{"compound": "chalcopyrite NaPN2", "system": "+4.5% biaxial (001) strain at constant perpendicular cell length", "method": "DFT (PBEsol)", "E(ε) − E(0) [meV/atom]": 40.14, "average of the two in-plane principal stresses (tension taken as positive) [GPa]": 12.06}
{"compound": "anti-La2O3-type Mg3Sb2", "system": "+3% biaxial (0001) strain at constant perpendicular cell length", "method": "DFT (r2SCAN)", "E(ε) − E(0) [meV/atom]": 16.61, "average of the two in-plane principal stresses (tension taken as positive) [GPa]": 3.183}
{"compound": "ZnO (zinc(II) oxide)", "space_group": "F-43m", "system": "biaxial ε∥ = +3%, (111) plane", "method": "DFT (LDA)", "E(ε) − E(0) [meV/atom]": 16.26, "average of the two in-plane principal stresses (tension taken as positive) [GPa]": 7.491}
{"compound": "löllingite (iron diarsenide)", "system": "uniaxial [100] strain of +3%", "method": "DFT (r2SCAN)", "E(ε) − E(0) [meV/atom]": 11.85, "uniaxial stress (+ tensile, − compressive) [GPa]": 8.462}
{"compound": "NiAs-type palladium monotelluride", "system": "biaxial ε∥ = +1.5%, (0001) plane", "method": "PET-MAD-S 1.6 (machine-learned potential)", "E(ε) − E(0) [meV/atom]": 4.153, "average of the two in-plane principal stresses (tension taken as positive) [GPa]": 2.012}
{"compound": "hexagonal diamond silicon", "system": "uniaxial [11-20] strain of +1.5%, laterally clamped", "method": "SCC-DFTB (tight binding)", "E(ε) − E(0) [meV/atom]": 2.603, "uniaxial stress (+ tensile, − compressive) [GPa]": 2.703}
{"compound": "GaAs (gallium(III) arsenide)", "system": "biaxial ε∥ = -2%, (001) plane", "method": "PET-MAD-S 1.6 (machine-learned potential)", "E(ε) − E(0) [meV/atom]": 6.386, "average of the two in-plane principal stresses (tension taken as positive) [GPa]": -2.254}
{"compound": "wurtzite zinc sulphide", "system": "biaxial ε∥ = +0.8%, (0001) plane", "method": "Stillinger-Weber (force field)", "E(ε) − E(0) [meV/atom]": 0.732, "average of the two in-plane principal stresses (tension taken as positive) [GPa]": 0.736}
{"compound": "hcp cadmium metal", "system": "uniaxial [0001] strain of +1.6%, laterally clamped", "method": "DFT (PBEsol)", "remark": "doubtful: the k-mesh, or the interpolation on it, may be too coarse", "E(ε) − E(0) [meV/atom]": 1.437, "uniaxial stress (+ tensile, − compressive) [GPa]": 1.369}
{"compound": "Zn2STe", "space_group": "P3m1", "system": "-1% biaxial strain in the (0001) plane", "method": "Stillinger-Weber (force field)", "E(ε) − E(0) [meV/atom]": 3.274, "average of the two in-plane principal stresses (tension taken as positive) [GPa]": -2.213}
{"compound": "zinc-blende AlAs", "space_group": "F-43m", "system": "-1% biaxial strain in the (111) plane", "method": "PET-MAD-S 1.6+D3(BJ) (machine-learned potential)", "E(ε) − E(0) [meV/atom]": 2.198, "average of the two in-plane principal stresses (tension taken as positive) [GPa]": -1.609}
{"compound": "B1 barium telluride", "system": "uniaxial [110] strain of -1.5%", "method": "MACE-MPA-0 (machine-learned potential)", "E(ε) − E(0) [meV/atom]": 1.253, "uniaxial stress (+ tensile, − compressive) [GPa]": -0.600}
{"compound": "SnGe", "space_group": "F-43m", "system": "-3% biaxial strain in the (001) plane", "method": "GFN1-xTB (tight binding)", "E(ε) − E(0) [meV/atom]": 11.35, "average of the two in-plane principal stresses (tension taken as positive) [GPa]": -2.205}
{"compound": "diamond (carbon)", "system": "biaxial ε∥ = -2%, (001) plane", "method": "PET-OMAD-S+D3(BJ) (machine-learned potential)", "E(ε) − E(0) [meV/atom]": 15.89, "average of the two in-plane principal stresses (tension taken as positive) [GPa]": -23.87}
{"compound": "CuAu-ordered InGaP2", "space_group": "P-4m2", "system": "+3% biaxial strain in the (001) plane", "method": "LAK", "E(ε) − E(0) [meV/atom]": 12.85, "average of the two in-plane principal stresses (tension taken as positive) [GPa]": 2.965}
{"compound": "ordered Sc0.5In0.5N", "space_group": "R-3m", "system": "[0001], [1-100] shear strain component = +3.6%", "method": "PET-MAD-S 1.6 (machine-learned potential)", "E(ε) − E(0) [meV/atom]": 4.316, "shearing stress [GPa]": 3.247}
{"compound": "hexagonal lithium iodide", "system": "[11-20], [0001] shear strain component = +4.5%", "method": "PBE+SOC", "E(ε) − E(0) [meV/atom]": 0.796, "shearing stress [GPa]": 0.165}
{"compound": "γ-titanium aluminide", "space_group": "P4/mmm", "system": "biaxial ε∥ = +3%, (001) plane", "method": "MEAM (force field)", "E(ε) − E(0) [meV/atom]": 5.715, "average of the two in-plane principal stresses (tension taken as positive) [GPa]": 1.276}
{"compound": "Ge3Si", "space_group": "P-4m2", "system": "+3% biaxial strain in the (001) plane, other dimensions held", "method": "vdW-DF-cx", "E(ε) − E(0) [meV/atom]": 19.55, "average of the two in-plane principal stresses (tension taken as positive) [GPa]": 4.266}
{"compound": "AlSb (aluminum antimonide)", "system": "uniaxial [110] strain of -3%", "method": "rSCAN", "E(ε) − E(0) [meV/atom]": 7.506, "uniaxial stress (+ tensile, − compressive) [GPa]": -2.737}
{"compound": "rhombohedral aluminium carbide", "system": "uniaxial [0001] strain of +2.25%, laterally clamped", "method": "DFT (PBEsol)", "E(ε) − E(0) [meV/atom]": 6.333, "uniaxial stress (+ tensile, − compressive) [GPa]": 7.808}
{"compound": "zinc-blende CdTe", "space_group": "F-43m", "system": "+1.5% uniaxial strain along [001]", "method": "PET-OMat-S (machine-learned potential)", "E(ε) − E(0) [meV/atom]": 0.600, "uniaxial stress (+ tensile, − compressive) [GPa]": 0.346}
{"compound": "BeZnS2", "space_group": "R3m", "system": "uniaxial [0001] strain of +0.5%", "method": "DFT (PBEsol)", "E(ε) − E(0) [meV/atom]": 0.176, "uniaxial stress (+ tensile, − compressive) [GPa]": 0.782}
{"compound": "ordered Si0.5Ge0.5", "space_group": "P-3m1", "system": "biaxial ε∥ = +2%, (0001) plane", "method": "SCAN", "E(ε) − E(0) [meV/atom]": 11.36, "average of the two in-plane principal stresses (tension taken as positive) [GPa]": 4.069}